Calculated properties

When Pb7Cs [R-3m] is calculated with r2SCAN meta-GGA, the calculated density is 8.80 g/cm³, the decomposition energy (negative if stable) is 69 meV per atom, the cohesive energy is 2.62 eV atom⁻¹ and the N(EF) is 0.51 per eV per atom.
We ran r2SCAN+rVV10 on TaCsTe3 [C222_1] and found that its magnetic moment is 0.00 μB per atom.